DFT results

r2SCAN with HSE06's shift gives a-In0.31Sn0.31Ge0.25Si0.13O1.845 (remark: a learned potential made the glass) an index of refraction at 633 nm of 1.934.
r2SCAN+rVV10 predicts that a-Hf0.86Zr0.14OxNy (N/(N+O) = 0.12) (remark: a learned potential made the glass) has a density of 9.166 g/cm³, an E of 164 GPa, a cation coordination number (mean) of 6.35, an average bond length of 2.119 Å and a ΔE_form of -3.45 eV/atom.
r2SCAN+rVV10 predicts that a-Si0.5La0.34Mg0.16O1.67 (remark: a learned potential made the glass) has a density of 4.137 g/cm³, an E of 76.9 GPa, a cation coordination number (mean) of 5.22, an average bond length of 2.108 Å and a ΔE_form of -3.29 eV/atom.
r2SCAN meta-GGA predicts that a-Ge33Se20Te47 (remark: a learned potential made the glass) has a static dielectric constant of 16.5.
r2SCAN with HSE06's shift predicts that a-Ga0.46In0.35Zn0.19O1.405 (remark: a learned potential made the glass) has an index of refraction at 633 nm of 2.007.
r2SCAN+rVV10 gives a-Al0.55Y0.3Si0.09Hf0.06O1.575 (remark: a learned potential made the glass) a density of 4.278 g/cm³, an E of 127 GPa, a cation coordination number (mean) of 5.19, an average bond length of 2.007 Å and a ΔE_form of -3.44 eV/atom.
r2SCAN+rVV10 gives a-Se0.6Ga0.3Ge0.1 (remark: a learned potential made the glass) a density of 4.725 g/cm³, an E of 33.1 GPa, an average coordination number of 3.09, an average bond length of 2.441 Å and a ΔE_form of -0.502 eV/atom.
r2SCAN with HSE06's shift gives a-As13Se24Te63 (remark: a learned potential made the glass) an index of refraction at 1550 nm of 4.372.
r2SCAN meta-GGA predicts that Cu13Ni29W7Zr51 metallic glass (remark: a learned potential made the glass) has a density of 8.096 g/cm³, an average coordination number of 12.2, an average bond length of 2.910 Å and a ΔE_form of -0.142 eV/atom.
r2SCAN+rVV10 predicts that a-Ge16In18Se55Te11 (remark: a learned potential made the glass) has a density of 4.980 g/cm³, an E of 23.3 GPa, an average coordination number of 3.01, an average bond length of 2.575 Å and a ΔE_form of -0.318 eV/atom.
r2SCAN meta-GGA gives amorphous Sn42In39Mg19 oxide (remark: a learned potential made the glass) a static dielectric constant of 14.0.
r2SCAN+rVV10 predicts that amorphous Ge49Se30S21 (remark: a learned potential made the glass) has a density of 4.336 g/cm³, an E of 32.6 GPa, an average coordination number of 2.96, an average bond length of 2.439 Å and a ΔE_form of -0.146 eV/atom.